Simulation summary

With PBEsol, we obtain for AlPO4 [P2/c] a computed lowest direct band-gap energy E_dir of 5.154 eV.